Formula & Symmetry & System & Theory & Remark & Result \\
\hline
orthorhombic ordered Re3Fe3Al0.5Ga1.5 & Fmm2 & - & PBEsol & - & N(E) within ~0.4 eV of EF 0.943 states/eV per atom; spin polarization P close to the Fermi level -15.73 %; largest atomic spin magnetic moment 2.238 Bohr magnetons \\
tetragonal AgIn4AlSe8 & P-42m & neutral V_Se center (next to 1 Al and 2 In), 28-atom cell, from the pure elements & PBEsol & - & defect formation enthalpy ΔHf 1.95 eV \\
triclinic Sn3Si4C3 & P1 & Ge_C center (site 3 of 3), 1 in 9 & PBEsol & - & substitution energy E_sub -0.24 eV \\
Au3Ag2In2 & C2/m & (100) surface, 17.7 Å film & BEEF-vdW & - & WF 4.50 eV \\
trigonal ordered Sn6Ge0.5Si0.5O8 & P3m1 & - & r2SCAN & - & lattice parameter a 7.384 angstrom; unit cell dimension c 11.96 angstrom \\
monoclinic TaSnSe4 & C2/m & two-dimensional structure, 3 layers & TASK & - & N(E) within ~0.2 eV of EF 0.384 states/eV per atom \\
monoclinic Ta9Nb2 (001) surface & C2/m & 10.9 Å film & rev-vdW-DF2 & - & N(E) within ~0.2 eV of EF 1.319 states/eV per atom \\
tetragonal Ti3Ir2Pd (110) surface & P4/mmm & 8.1 Å film & r2SCAN & - & WF 4.06 eV \\
hexagonal La5Pb3Se & P6_3/mcm & neutral Se_Pb center, 36-atom cell, from the pure elements & rev-vdW-DF2 & doubtful: it includes the strain energy of another functional's geometry & defect formation enthalpy ΔHf -1.68 eV \\
tetragonal Ta2Ru3In & P4/mmm & neutral V_In center, 24-atom cell, from the pure elements & HSE06 & doubtful: it includes the strain energy of another functional's geometry & defect formation enthalpy ΔHf 0.98 eV \\
tetragonal YNbAsO (100) surface & P4/nmm & 5.9 Å film & TM & - & N(E) within ~0.2 eV of EF 0.735 states/eV per atom \\
LaRuIn5 & P4/mmm & neutral La vacancy, 28-atom cell, from the pure elements & HSE06 & doubtful: it includes the strain energy of another functional's geometry & defect formation enthalpy ΔHf 3.69 eV \\